DFT results

Crystal, Space group, Case, Functional, Average surface energy of the equilibrium crystal shape [J m⁻²], Area fraction of the dominant facet family in the Wulff shape [%], Flatness of the crystal's equilibrium form, Elongation of the crystal's equilibrium form, Wulff shape sphericity Ψ, Formation energy at a particle size of 5 nm [eV atom⁻¹]
NaSbTeO6, "P-31c, No. 163", face: (0 0 1), r2SCAN, 0.65, 52, 2.92, 1, 0.77, -1.381